{"compound": "Al1 Rh1", "space_group": "Pm-3m", "system": "free-standing 1.05 nm thick (110) film, 5 atomic layers, with 8 F atoms/nm² adsorbed in an ordered layer on the top face", "method": "RPBE on rescaled r²SCAN geometries", "remark": "not checked against measurements", "adsorption energy per F atom (against ½ F2, negative if bound, without zero-point energy) [eV]": -3.28}
{"compound": "Co1 Si2", "space_group": "Fm-3m", "system": "free-standing 1.84 nm thick (111) film, 18 atomic layers, both faces Si-terminated and cut 0.77 Å above the next Co layer, with 8.2 F atoms/nm² adsorbed in an ordered layer on the top face", "method": "r2SCAN", "remark": "not checked against measurements; partly reconstructed from the ideal cut", "adsorption energy per F atom (against ½ F2, negative if bound, without zero-point energy) [eV]": -4.22}
{"compound": "Al1 Ru1", "space_group": "Pm-3m", "system": "free-standing 0.75 nm thick (100) film, 5 atomic layers, both faces Al-terminated, with 5.6 F atoms/nm² adsorbed in an ordered layer on the top face", "method": "r2SCAN", "remark": "not checked against measurements", "adsorption energy per F atom (against ½ F2, negative if bound, without zero-point energy) [eV]": -4.69}
{"compound": "Cu", "space_group": "Fm-3m", "system": "free-standing 1.86 nm thick (111) film, 9 atomic layers, with 9 F atoms/nm² adsorbed in an ordered layer on the top face", "method": "PBEsol on rescaled r²SCAN geometries", "remark": "not checked against measurements", "adsorption energy per F atom (against ½ F2, negative if bound, without zero-point energy) [eV]": -2.68}
{"compound": "Co1 Si1", "space_group": "P213", "system": "free-standing 1.1 nm thick (100) film, 20 atomic layers, both faces Co/Si-terminated and cut 0.87 Å above the next Co/Si layer, with 5.2 F atoms/nm² adsorbed in an ordered layer on the top face", "method": "PBEsol on rescaled r²SCAN geometries", "remark": "not checked against measurements", "adsorption energy per F atom (against ½ F2, negative if bound, without zero-point energy) [eV]": -3.76}